rev-vdW-DF2 predicts that the band of the Si-Si stretch of Si bonded to two Si (mixed with the motion of the slab's own bonds; one mode per cell) at the reacting site after the step SiH2* → Si* + H2(g) (bridging the two atoms of one dimer (Si and Si)) on otherwise clean Si(001)-(2×1) surface (2.4 nm² surface cell) (remark: not checked against measurements; the product may have lower forms) has an infrared intensity (per cell, field normal to the surface) of 0.4 km/mol.